Simulation summary

Crystal & Symmetry & System & Functional & Density of states within about 0.2 eV of the Fermi level [states/eV per atom] \\
\hline
Pd2GeSi & Pmn21 & - & WC & 0.306 \\
ZnGePAs & P3m1 & on the lattice of ZnPbPAs & DFT-PBEsol & 0.103 \\